{"compound": "PdPt2Ni2", "space_group": "Imm2, orthorhombic", "method": "GGA-PBEsol", "volume [Å³/atom]": 13.3}
{"compound": "LiFe2ZnAs2", "space_group": "Pmma, orthorhombic", "system": "(001)-plane biaxial strain: +2%, cell clamped out of plane", "method": "PET-OMAD-S (machine-learned potential)", "energy relative to the unstrained cell [meV/atom]": 7.230, "mean in-plane stress, positive in tension [GPa]": 3.951}
{"compound": "In6Ga2Te7S", "space_group": "Amm2, orthorhombic", "system": "2 GPa", "method": "GGA-PBE", "volume [Å³/atom]": 29.1}
{"compound": "TaSbO5", "space_group": "Amm2, orthorhombic", "system": "uniaxial strain ∥ [010]: -0.8%", "method": "GGA-PBEsol", "calculated band gap [eV]": 1.25}
{"compound": "RuCo", "space_group": "C2/m, monoclinic", "system": "uniaxial strain ∥ [010]: +0.75%", "method": "GGA-PBE", "density of states within about 0.2 eV of the Fermi level [states/eV per atom]": 1.287, "mean Fermi velocity [10⁵ m/s]": 3.073, "spin polarisation near the Fermi level [%]": 7.75, "largest spin moment on one atom [μB]": 1.031, "energy relative to the unstrained cell [meV/atom]": 0.620, "uniaxial stress, positive in tension [GPa]": 2.348}
{"compound": "paraelectric SbSI", "method": "HSE06@PBE", "calculated smallest direct gap [eV]": 2.409, "measured": "smallest direct gap = 1.88 eV (paraelectric, along c, 298 K, E parallel to c, absorption edge)"}
{"compound": "Hf4Ni3As6P2", "space_group": "P-4m2, tetragonal", "method": "GGA-PBE", "magnetic moment [μB/atom]": 0.00}
{"compound": "Ti3VO6", "space_group": "Cmmm, orthorhombic", "method": "PBE+U", "lattice constant a [Å]": 7.213, "lattice constant b [Å]": 10.08, "lattice constant c [Å]": 3.095}
{"compound": "VPtS4", "space_group": "P2/m, monoclinic", "method": "PBE+D3(BJ)", "mean distance from the V site to its 6 nearest neighbours [Å]": 2.376}
{"compound": "Ga2Al2PAs3", "space_group": "P-4m2, tetragonal", "system": "(001)-plane biaxial strain: +1%, cell clamped out of plane", "method": "GGA-PBEsol", "remark": "doubtful", "static dielectric constant": 13.3}
{"compound": "orthorhombic CaHfO3", "space_group": "Pnma", "system": "+1.5% biaxial strain in the (100) plane", "method": "PW91", "calculated smallest direct gap [eV]": 4.659}
{"compound": "Mg2MoN2Br", "space_group": "P-6m2, hexagonal", "method": "LDA", "volume [Å³/atom]": 13.8}